Computed values

[HSE06 hybrid DFT] CaMg2Ag2 (I4/mmm), +1% biaxial strain in the (100) plane (remark: doubtful: the k-mesh, or the interpolation on it, may be too coarse): strain energy = -0.503 meV atom⁻¹, average in-plane normal stress (+ tensile, − compressive) = -0.121 GPa
[MACE-MPA-0 (machine-learned potential)] Cr2Mn3Al (P4/mmm), +3% biaxial strain in the (001) plane, other dimensions held: strain energy = 21.28 meV atom⁻¹, average in-plane normal stress (+ tensile, − compressive) = 8.875 GPa
[r2SCAN meta-GGA] AlB5N6 (P3m1), +1.5% biaxial strain in the (0001) plane: strain energy = 7.422 meV atom⁻¹, average in-plane normal stress (+ tensile, − compressive) = 12.27 GPa
[rVV10] InGa2Te2Se (Cm, No. 8), (001) plane strained biaxially by +3%, remaining dimensions unchanged: strain energy = 10.14 meV atom⁻¹, average in-plane normal stress (+ tensile, − compressive) = 1.551 GPa